Calculated properties

1. cubic AlTi3C in Pm-3m, #221, +2.4% biaxial strain in the (001) plane: DFT-PBEsol (remark: without LO-TO splitting) highest zone-center phonon frequency 730 cm⁻¹
2. tetragonal Sc2CuAuTe4 in I-42m, #121: DFT-HSE06 formation energy -0.79 eV per atom